Simulation summary

Crystal; Method; Remark; E_segr vs the same defect in bulk TaN (<0 = bound) [eV]
diffusion of the pair of substitutional Al and a vacancy on Ta sites along the (11-21) twin boundary in WC-type TaN; DFT-r2SCAN; "not checked against measurements; not relaxed in its magnetic state"; -2.18